Calculated properties

1. W(111)/w-Al0.86B0.14N(0001)/W(111) capacitor in short circuit, 8 cation planes thick, ordered alloy with zigzag chains of the rarer cation, bcc W strained to fit the film, abrupt single-domain model, at the interface that the polarization points toward: r2SCAN+rVV10 (remark: not checked against measurements; the film reconstructed here) areal density of contacts from the film's N to the electrode's W 3.6 per nm², shortest length of contacts from the film's N to the electrode's W 2.18 Å, mean length of contacts from the film's N to the electrode's W 2.30 Å, areal density of contacts from the film's B to the electrode's W 1.8 per nm², shortest length of contacts from the film's B to the electrode's W 2.55 Å, mean length of contacts from the film's B to the electrode's W 2.55 Å